Simulation summary

Crystal & Symmetry & System & Theory & Distance between the Ti-N neighbours that the load stretches most (at 27.5% tensile strain) [Å] & Distance between the Ti-N neighbours that the load stretches most (at 30% tensile strain) [Å] \\
\hline
Ti$_{2}$AlN & P6$_{3}$/mmc & MAX phase, [10-10] uniaxial tension, transverse stresses relaxed & DFT-r2SCAN & 2.609 & 2.671 \\